Calculated properties

With PBEsol, we obtain for KGaS2 (Pna2_1) a ΔH_f of -1.01 eV atom⁻¹.